Computed values

HfTaGe2 (P4/mmm) by rSCAN -> calculated band gap 0.00 eV
SnZnSSe, 2D sheet, uniaxial strain of -1% in the sheet plane, transverse to the shortest primitive vector by DFT-PBEsol -> calculated smallest direct gap 0.589 eV
SnGe7SSe7 (Pm), -0.75% axial strain in the [001] direction by rVV10 -> hole mass (harmonic mean over directions) 0.458 m_e
CaPd2As2 (I4/mmm) by PET-OMat-S (machine-learned potential) -> volume 19.5 Å³ per atom
MnFeGa4O8 (F-43m), -2.4% axial strain in the [110] direction by DFT-PBEsol (remark: not the ground state) -> density 5.822 g/cm³, mean distance to the nearest neighbour 1.987 Å, shortest distance from O to its first shell of neighbours 1.979 Å, longest distance from O to its first shell of neighbours 2.028 Å, mean transverse strain 0.784 %
rock-salt YN (Fm-3m) by DFT-PBE -> Poisson's ratio (Hill average) 0.195, longitudinal speed of sound in a polycrystal 7.428 km/s, transverse speed of sound in a polycrystal 4.574 km/s, elastic Debye temperature 612.0 K
KO3Cl (Pnma) by DFT (LDA) -> mean electron mass 2.43 electron masses
Janus SnSSe (P3m1), +2.4% biaxial strain in the (0001) plane, other dimensions held by r2SCAN+D3(BJ) (remark: doubtful) -> mean electronic relative permittivity 8.854